First-principles data

crystal, symmetry, theory, formation energy [eV/atom]
Na₂PdP₂, #14, r2SCAN+rVV10, -0.57
CN₂S₂Br₂, #11, r2SCAN+D4, 0.23
chalcopyrite CuAlTe₂, -, DFT (PBE), -0.34
Pt6Ag2B, Fm-3m, r2SCAN meta-GGA, -0.13